| formula | symmetry | system | method | remark | result | measured |
|---|---|---|---|---|---|---|
| SrSi$_2$ (strontium silicide) | P4$_3$32, no. 212 | Al-on-Si substitution (Al$_\text{Si}$), 1/16 substitution | SevenNet-l3i5 (machine-learned potential) | - | substitution energy 0.08 eV | - |
| HfZr$_2$TiO$_8$ (hafnium zirconium titanium oxide) | I$\bar{4}$2m, no. 121 | - | r2SCAN+rVV10 | doubtful: it includes the strain energy of another functional's geometry | excess enthalpy over a mechanical mixture of I$\bar{4}$2m HfZr$_3$O$_8$ and I$\bar{4}$2m HfTi$_3$O$_8$ -22.36 meV per atom | - |
| ordered Mg$_{0.4}$Zn$_{0.6}$O | R$\bar{3}$m, no. 166 | Y-on-Mg substitution (Y$_\text{Mg}$), 1/8 substitution | r2SCAN | - | unit-cell edge length a 3.057 Å; length of lattice vector c 37.06 Å; mean distance between the dopant and its 6 nearest neighbours 2.212 Å; relative change in mean atomic volume 4.719 % | - |
| SnGeSi$_2$O$_8$ | P1, no. 1 | - | PBEsol | - | average volume per atom 16.3 Å^3/atom | - |
| Be5Fe2Al4 | C2/m | - | LDA | - | mean density of states in a window of roughly ±0.4 eV centred on E$_F$ 0.374 states/eV per atom | - |
| Zn2SSe | P3m1 | As substituting for S, under +1% of biaxial strain in the (0001) plane, 1 in 9 | HSE06 | doubtful | net spin magnetic moment per cell 1 μB | - |
| GaTe (gallium telluride) | - | 2D sheet | PBE+D4 | - | electron affinity 3.87 eV | - |
| CuBi$_2$LaSe$_5$ (copper bismuth lanthanum selenide) | P3m1, no. 156 | Cl-on-Se substitution (Cl$_\text{Se}$) (site 5 of 5), 1/20 substitution | PBE+D3 | - | theoretical energy of the lowest unoccupied state relative to the highest occupied state 0.000 eV | - |
| HfWO$_4$ (hafnium tungsten oxide) | P2$_1$, no. 4 | (100) surface, 9.8 Å thick film | SevenNet-0 (machine-learned potential) | - | surface energy γ 1.28 J m-2 | - |
| ordered Hf$_{0.5}$Ti$_{0.5}$N | P$\bar{6}$m2, no. 187 | - | RPBE | - | mean density of states in a window of roughly ±0.2 eV centred on E$_F$ 0.269 states/eV per atom; average band velocity magnitude at E$_F$ 4.179 10⁵ m/s | - |
| GeSi$_3$C$_3$Sn | P3m1, no. 156 | - | PET-OMat-S (machine-learned potential) | - | frequency of the lowest Γ-point optical mode (negative values denote imaginary frequencies) 88.70 cm⁻¹ | - |
| orthorhombic NiGe | - | (010) surface, 5.1 Å thick film | PBEsol | - | mean density of states in a window of roughly ±0.4 eV centred on E$_F$ 0.546 states/eV per atom | - |
| HT-CoLiO2 | - | Cd dopant on a Li site (Cd(Li)), 1-in-7 replacement | PBEsol | - | unit-cell edge length a 2.860 Å; length of lattice vector c 14.28 Å; mean distance between the dopant and its 6 nearest neighbours 2.210 Å; relative change in mean atomic volume 6.795 % | - |
| Y$_6$Sc$_4$InGaN$_{12}$ | C2/m, no. 12 | - | HSE06 | - | theoretical band gap 1.50 eV | - |
| ordered HfSe$_{1.5}$S$_{0.5}$ | Cm, no. 8 | 2D sheet, 3L | PBE+rVV10L | - | ionization energy 5.57 eV | - |
| Sb$_3$Se$_8$ | R$\bar{3}$, no. 148 | - | PBE | doubtful: it relaxed to a cell whose proportions differ from the given one's by over 8% | elastic constant C$_{33}$ 20.99 GPa; elastic constant C$_{44}$ 9.65 GPa; highest zone-center phonon frequency of the computed cell 247.7 cm⁻¹; Hill-averaged Poisson ratio 0.341; longitudinal sound velocity v$_l$ (polycrystalline) 2.689 km/s; speed of sound (shear waves, polycrystal) 1.322 km/s | - |
| Al$_8$Te$_2$Se$_3$S$_3$ | P3m1, no. 156 | - | HSE06@PBE | - | theoretical band gap 1.17 eV | - |
| CoNiSi$_4$ (cobalt nickel silicide) | Pmmn, no. 59 | (100) surface, 7.5 Å thick film | PBEsol | - | work function Φ 5.06 eV | - |
| Au-Ag compound AuAg | R$\bar{3}$m, no. 166 | (11$\bar{2}$0) surface, 5.8 Å thick film | PBE | - | surface energy γ 0.91 J m-2 | - |
| LaYO$_3$ (lanthanum yttrium oxide) | P$\bar{3}$m1, no. 164 | F-on-O substitution (F$_\text{O}$) (next to 4 Y), with 16.7% fluorine | B3LYP | doubtful: the moment doesn't fit the electron count, so bands are partly filled on this k-mesh | theoretical widest band gap in the vicinity of the Fermi level 4.280 eV; theoretical energy of the lowest unoccupied state relative to the highest occupied state 0.000 eV; net spin magnetic moment per cell 0.625 μB; largest atomic spin magnetic moment 0.188 μB | - |
| zinc-blende InP | - | (110) surface, 10.4 Å thick film | HSE06@PBE | - | theoretical direct gap E$_g$,dir 1.791 eV | InP (F-43m): band gap = 1.3 eV (p-type) |
| θ-Al$_2$O$_3$ | - | (100) surface, 11.6 Å thick film | PBE0@PBE | - | theoretical direct gap E$_g$,dir 6.952 eV | bulk Al2O3 (sapphire, R-3c): band gap = 8.86 eV (perpendicular orientation) |
| GaSBr | - | As-on-S substitution (As$_\text{S}$) in a sheet, with 12.5% arsenic | HSE06 | - | work function Φ 6.22 eV | - |
| orthorhombic NiSi | Pnma, no. 62 | (001) surface, 5.5 Å thick film | optB88-vdW | doubtful: it includes the strain energy of another functional's geometry | surface energy γ 1.99 J m-2 | - |
| Rh-Pb-Bi compound RhPbBi | Ima2, no. 46 | - | rev-vdW-DF2 | - | mean density of states in a window of roughly ±0.2 eV centred on E$_F$ 0.575 states/eV per atom | - |
| BiSb (bismuth antimonide) | R3m, no. 160 | (11$\bar{2}$0) surface, 11.1 Å thick film | PBEsol | - | average nearest-neighbour interatomic distance 2.909 Å; extent of the slab's atomic coordinates along the surface normal 8.628 Å; shortest interatomic distance 2.816 Å | - |
| Ti$_2$HfCN$_2$ | I4/mmm, no. 139 | - | LDA | doubtful: it includes the strain energy of another functional's geometry | formation energy -1.71 eV per atom | - |
| LiSbTe2 | P-421m | (100) surface, 14.6 Å film | PBEsol | - | theoretical band gap 0.50 eV | - |
| marcasite FeTe$_2$ | - | - | RPBE | doubtful: the gap is so narrow that the bands may be crossed or inverted | theoretical direct gap E$_g$,dir 0.633 eV | - |
| TiVO$_4$ (titanium vanadium oxide) | Cmmm, no. 65 | (100) surface, 9.7 Å thick film | PBEsol | - | mean density of states in a window of roughly ±0.2 eV centred on E$_F$ 0.347 states/eV per atom; DOS spin polarization near E$_F$ 91.58 %; largest atomic spin magnetic moment 0.975 μB | - |
| PtNiGe$_2$ (platinum nickel germanide) | Pmn2$_1$, no. 31 | (100) surface, 3.6 Å thick film | PBE | - | average nearest-neighbour interatomic distance 2.492 Å; extent of the slab's atomic coordinates along the surface normal 2.808 Å; shortest interatomic distance 2.492 Å | - |
| Mg-Ag compound MgAg$_2$ | Cmcm, no. 63 | - | r2SCAN | - | mean density of states in a window of roughly ±0.2 eV centred on E$_F$ 0.306 states/eV per atom | - |